First-principles data

crystal & symmetry & case & method & remark & result \\
\hline
TiTa$_{3}$ & Fm$\bar{3}$m & - & r2SCAN & - & bulk modulus 169 GPa \\
LaTiSbO$_{6}$ & P312 & temperature: 300 & Boltzmann equation in PET-MAD, on a structure that the potential relaxed and DFT didn't & - & share of the lattice thermal conductivity that is tunnelling between modes at 300 K by the Boltzmann equation in a learned potential 4.22 %; share of the heat-carrying phonons' scattering that is by four-phonon collisions at 300 K by the Boltzmann equation in a learned potential 7.0 %; free path beyond which half of the heat is carried at 300 K by the Boltzmann equation in a learned potential 27.9 nm; lattice thermal conductivity along a at 300 K by the Boltzmann equation in a learned potential 6.36 W/(m K); lattice thermal conductivity along b at 300 K by the Boltzmann equation in a learned potential 6.36 W/(m K); lattice thermal conductivity along c at 300 K by the Boltzmann equation in a learned potential 5.05 W/(m K) \\
Mn$_{13}$Fe$_{11}$O$_{32}$ & P$\bar{1}$ & - & r2SCAN+U & - & net magnetic moment 0.09 μB/atom \\
Sr$_{4}$Pd$_{5}$PtP$_{6}$ & Immm & - & the Boltzmann equation for a metal (r2SCAN, scaled by Ziman's formula, with PBEsol's spin-orbit correction) & - & phonon-limited resistivity at 77 K by Ziman's formula in r2SCAN, with any correction for spin-orbit coupling 11.66 μΩ cm \\
BaAg$_{2}$SiSe$_{4}$ & I222 & - & r2SCAN & - & net magnetic moment 0.00 μB/atom \\
MnNiAl & P6$_{3}$/mmc & - & time-dependent r2SCAN & - & main peak of electron energy loss by TDDFT 19.4 eV \\
Ti$_{4}$VGe$_{3}$ & I4/mcm & (101) facet & r2SCAN & - & surface energy 1.88 J/m2 \\
Mg2HfO4 & C2/m & - & r2SCAN & - & lattice thermal conductivity in its best direction at 300 K by the Boltzmann equation in r2SCAN 17.30 W/(m K) \\
NaCdBi & Pnma & - & r2SCAN+rVV10 & - & density 6.78 g/cm³; energy above competing phases 14 meV/atom; cohesive energy 1.99 eV/atom; states at Fermi level 0.03 per eV per atom \\
Pt5ZnAl2 & Cmmm & - & r2SCAN & - & root-mean-square Fermi velocity 6.08 10⁵ m/s; plasma frequency along a 3.58 eV; plasma frequency along b 2.76 eV; plasma frequency along c 2.78 eV \\
Ce6WO12 & R-3 & - & r2SCAN & the magnetic order is undecided & net magnetic moment 0.32 μB/atom \\
KNa$_{2}$Sb & Fm$\bar{3}$m & - & r2SCAN & - & net magnetic moment 0.00 μB/atom \\